DFT results

According to r2SCAN+rVV10, the reaction O-H* + HfCpCl3 → O-Hf(C5H5)Cl2* + HCl (HfCpCl3 = trichloro(cyclopentadienyl)hafnium) on amorphous SiO₂ with 4.1 OH per 100 Å² of surface (1.45 nm² surface unit cell) (remark: one patch of a glass that a learned potential made; the slab has a lower form) has a transition-state Bader charge of the reacting O atom of -1.49 e, a transition-state Bader charge of the reacting H atom of 0.47 e, a transition-state Bader charge of the reacting Hf atom of 2.41 e and a transition-state Bader charge of the reacting Cl atom of -0.52 e.
According to r2SCAN+rVV10, the reaction FC6H4NH2 → C6H5FN* + H* (by N-H scission) on amorphous Al₂O₃ with 7.2 OH per 100 Å² of surface (1.11 nm² surface unit cell) (remark: one patch of a glass that a learned potential made; the slab has a lower form) has a transition-state Bader charge of the reacting O atom of -1.59 e, a transition-state Bader charge of the reacting Al atom of 2.58 e, a transition-state Bader charge of the reacting N atom of -1.42 e and a transition-state Bader charge of the reacting H atom of 0.57 e.
At the r2SCAN+rVV10 level, the reaction O-H* + Hf(NMe2)4 → O-Hf(NMe2)3* + HNMe2 (Hf(NMe2)4 = tetrakis(dimethylamido)hafnium) at a full inhibitor layer of (dimethylamino)trimethylsilane (bound by SiMe3(NMe2) + H* → SiC3H9* + C2H7N; 2.5 per nm²) on amorphous HfO₂ with 6.7 OH per 100 Å² of surface (1.19 nm² surface unit cell) (remark: one patch of a glass that a learned potential made) shows a transition-state Bader charge of the reacting O atom of -1.32 e, a transition-state Bader charge of the reacting H atom of 0.57 e, a transition-state Bader charge of the reacting Hf atom of 2.48 e and a transition-state Bader charge of the reacting N atom of -1.23 e.
At the r2SCAN+rVV10 level, the reaction O-H* + MoO2Br2 → O-MoO2Br* + HBr on Cu2O(100) with 5.6 bridging OH per nm² (a model of copper's native oxide) (1.43 nm² cell) shows a transition-state Bader charge of the reacting O atom of -1.19 e, a transition-state Bader charge of the reacting H atom of 0.53 e, a transition-state Bader charge of the reacting Mo atom of 2.40 e and a transition-state Bader charge of the reacting Br atom of -0.62 e.